Q: What does r²SCAN give for ruthenium impurity atoms dissolved in hexagonal ZrB2 [P6/mmm, No. 191] (chemical potentials bounded by the elemental phases or spontaneous vacancy formation, competing compounds not considered) (remark: this method missed its lab check; may not be converged with the cell's size; this route is in doubt)?
A: The equilibrium activation energy for diffusion by the Zr vacancy mechanism, relative to its most stable site (Zr-rich limit) is 10.14 eV and the B-rich equilibrium activation enthalpy of diffusion via V_Zr, with its most stable site as the zero of energy is 6.39 eV.

Task: estimate the r²SCAN result for an H atom (neighbours In at 2.23 Å (which has 5 O); nearest O at 1.76 and 2.51 Å; H at 2.27 Å) at an O vacancy holding two H (charge +1; as two H on metals; the missing O was bonded to 2 In, 1 Ga and 1 Zn; nearest metals Ga at 1.7 Å, Zn at 2.0 Å, In at 2.6 Å, In at 2.9 Å and Ga at 3.1 Å) in amorphous InGaZnO4 of low density (5.53 g/cm³) (remark: a learned potential made the glass; the structure isn't a minimum in HSE06; this form is never the stable one in HSE06).
Answer: ¹H isotropic hyperfine coupling constant 901 MHz, principal value of A(¹H) with the smallest magnitude 895 MHz, ¹H hyperfine interaction along the principal axis of second-strongest coupling 903 MHz and ¹H hyperfine interaction along the principal axis of strongest coupling 905 MHz

Q: What does r²SCAN give for an In atom (bonded to 6 O; 3.81 Å from the defect) at an O vacancy holding one H (charge +1; as H on metal; the missing O was bonded to 2 In and 2 Ga; nearest metals Ga at 1.8 Å, Ga at 2.1 Å, In at 2.5 Å, In at 2.5 Å and Zn at 3.2 Å) in amorphous indium gallium zinc oxide with an atomic ratio of In:Ga:Zn = 4:2:3 (remark: such values missed their lab check, which had only other elements; a learned potential made the glass)?
A: The quadrupole coupling constant C_Q of ¹¹⁵In is 174 MHz and the quadrupolar asymmetry parameter η_Q is 0.40.

Q: What does transition-state theory on r²SCAN+rVV10 give for methoxo(methyl)bis(methylcyclopentadienyl)hafnium adsorbed on a full inhibitor layer of acetylacetone (enol) (bound by Hacac → C5H7O2* + ½ H2; 2.7 per nm²), less one molecule per cell, on pristine Cu(111) (1.48 nm² periodic slab model) (remark: not checked against measurements; with estimated vibrations)?
A: The Arrhenius activation energy of molecular desorption at 250 °C is 1.09 eV, the log10 of the frequency factor for molecular desorption in s⁻¹ at 250 °C is 18.8, the decadic logarithm of the molecular desorption rate constant in s⁻¹ at 150 °C is 5.8, the decadic logarithm of the molecular desorption rate constant in s⁻¹ at 250 °C is 8.3 and the decadic logarithm of the molecular desorption rate constant in s⁻¹ at 350 °C is 10.0.

Task: estimate the harmonic transition-state theory on RPBE//rev-vdW-DF2 result for HCHO(a) → CH2(a) + O(a) on the Mo(110) facet.
Answer: base-10 logarithm of the forward reaction rate constant in s⁻¹ at 200 °C 9.1, base-10 logarithm of the forward reaction rate constant in s⁻¹ at 300 °C 9.9, base-10 logarithm of the forward reaction rate constant in s⁻¹ at 400 °C 10.4, 300 °C reverse rate constant per site at unit coverages, log10(k/s⁻¹) -4.8 and log10 of the reactive sticking coefficient at 300 °C 0.0

Q: What does HSE06 ΔSCF on r²SCAN+rVV10 geometries give for a C atom (bonded to 2 H and 2 C; one of 2 alike) of intact adsorbed BuOH on amorphous HfO2 with a surface OH density of 6.7 nm⁻² (coverage 0.84 × 10¹⁴ cm⁻²) (remark: its lab check passed, but had no case like this; one small patch, and a learned potential made the glass)?
A: The C 1s core-electron binding energy (CEBE) from the adsorbate-free substrate's vacuum level on a scale anchored to one measured line is 289.66 eV.

Task: estimate the rev-vdW-DF2 result for Al(iPr-amd)(CH3)2(ads) on CoAl(110) (Al/Co surface plane) (iPr-amd: N,N'-diisopropylacetamidinate).
Answer: minimum adsorbate–surface Al–Co distance 2.42 Å, shortest adsorbate-surface Al-Al bond length 3.02 Å, minimum adsorbate–surface N–Co distance 2.04 Å, minimum adsorbate–surface N–Al distance 2.06 Å, longest Al–C bond in the adsorbed species 2.01 Å and max. C-C bond length (adsorbate) 1.54 Å

Q: What does r²SCAN+rVV10//rev-vdW-DF2 give for the reaction Rh(acac)3(g) + 24 O3(g) → Rh(s) + 15 CO2(g) + 21/2 H2(g) + 24 O2(g) (acac: acetylacetonate) (remark: this method missed its lab check, putting depositions too far uphill)?
A: The E_elec(products) − E_elec(reactants) is -86.70 eV, the free energy of reaction, ΔG_r, at 200 °C and a partial pressure of 1 bar for each gas is -104.17 eV, the free energy of reaction, ΔG_r, at 300 °C and a partial pressure of 1 bar for each gas is -107.47 eV and the free energy of reaction, ΔG_r, at 400 °C and a partial pressure of 1 bar for each gas is -110.73 eV.

Task: estimate the DD-RSH-CAM result for substitutional copper on the silicon site in 4H-SiC [P63mc, No. 186] (at the 2b Wyckoff position with 4 C nearest neighbours, average distance 1.89 Å).
Answer: nearest-neighbour Cu–C distance, charge state -2 2.01 Å and off-center distance of the Cu dopant, charge state -2 0.02 Å

Q: What does r²SCAN+rVV10 give for butanethiol adsorbed on Si(100)-(2×1):Cl with one Cl per dimer atom (1.18 nm² periodic slab model) (remark: not checked against measurements)?
A: The non-dissociative adsorption energy (negative if bound) is -0.36 eV.

Q: What does CCSD(T)//ωB97X-D3(BJ) give for the gas-phase dissociative ionization e⁻ + Hacnac → CH3NHC(CH3)CHCO + CH3⁺ + 2 e⁻ (parent molecule: 4-methylamino-3-penten-2-one)?
A: The 0 K thermochemical limit for the reaction is 13.46 eV.

Q: What does RPBE give for a single Ru adatom on two layers of pseudomorphic Cu on Ir(111) (remark: not checked against measurements; the adatom is metastable, as it's lower once it enters or rearranges the surface; it's partly embedded in the top layer; the added element's arrangement is assumed)?
A: The ΔE_hop, easy direction is 0.084 eV and the E_exch, barrier for swapping with a top-layer atom is 0.252 eV.